Calculated properties

Crystal  System  Theory  Remark  Vertical trap level above the valence band edge for q = -1 → 0 [eV]  Vertical charge transition level below the CBM, charge -1 to 0 [eV]
non-crystalline Te33.33O66.67 (at.%)  Mo(Te), mean over sites  HSE06  this method missed its lab check; a learned potential made the glass  1.57  2.36